Compound; Symmetry; System; Method; Result
pyrochlore calcium pyrotantalate; -; under biaxial strain of +2% in the (001) plane; GGA-PBEsol; CBM effective mass 0.71 m0
Hf3Zr3NiSb2; P-62m; -; r²SCAN; volume 20.9 Å^3/atom